Q: What does r2SCAN+rVV10 give for intermetallic Ni2Al (space group No. 36) (10 GPa)?
A: The atomic volume is 11.0 Å³ per atom.